Computed values

Calculations on tetragonal CuHfRuSi$_2$ [No. 119] (under biaxial strain of +2.25% in the (001) plane) with MACE-MPA-0 (machine-learned potential) yield an E$_{strain}$ of 9.188 meV per atom and an average in-plane stress (tensile positive) of 4.191 GPa. Calculations on tetragonal Cs$_2$H$_4$Mg [No. 139] (under biaxial strain of +2.4% in the (100) plane) with DFT-r2SCAN yield an E$_{strain}$ of 2.206 meV per atom and an average in-plane stress (tensile positive) of 0.710 GPa. With AM05, we obtain for rhombohedral As$_3$Ga$_5$PSb [No. 160] (+1.5% [11$\bar{2}$0] uniaxial strain) an E$_{strain}$ of 1.512 meV per atom and a uniaxial stress σ (positive in tension) of 1.376 GPa. With rVV10, we obtain for Hf3PtS3Se5 [P3m1] (-1% biaxial strain in the (0001) plane) an E$_{strain}$ of 2.246 meV per atom and an average in-plane stress (tensile positive) of -1.527 GPa.